MnCrO(PO4) [C2/c]; r2SCAN+U; D_calc: 4.04 g/cm³; signed distance to the hull of all other phases (positive above): 33 meV per atom
FeB-type YCu; r2SCAN; D_calc: 5.89 g/cm³; signed distance to the hull of all other phases (positive above): -39 meV per atom; cohesive energy: 4.25 eV atom⁻¹; N(EF): 0.62 per eV per atom
CdSnSeBr2 [Pnma]; HSE06; calculated bandgap energy: 2.11 eV
Ta7Nb3Ir3Pt7 [Pmm2]; PBE; D_calc: 17.65 g/cm³; signed distance to the hull of all other phases (positive above): 26 meV per atom; cohesive energy: 7.55 eV atom⁻¹; N(EF): 0.90 per eV per atom
KBa2Nb3O10 [#107]; HSE06; calculated bandgap energy: 2.02 eV
Cu3Co3O8 [R-3m]; r2SCAN+U; D_calc: 5.95 g/cm³; signed distance to the hull of all other phases (positive above): 18 meV per atom; N(EF): 0.04 per eV per atom
TiCoSi [#62], no spin; r2SCAN; modulus of rigidity (G): 114 GPa; E: 286 GPa
CsScTe2 [#166]; r2SCAN+rVV10; cell volume per atom: 35.4 Å³ per atom
Cs3Cu3Sb2 [#166]; r2SCAN+rVV10; cell volume per atom: 33.7 Å³ per atom
RbOH·2H2O [#99], compare: elements; LDA; DFT-LDA bandgap Eg: 4.90 eV
BeMoO4 [#186]; r2SCAN; net magnetization: 0.00 μB/atom
LiTmS2 [R-3m]; PBE (remark: 4f moments left out); net magnetization: 0.00 μB/atom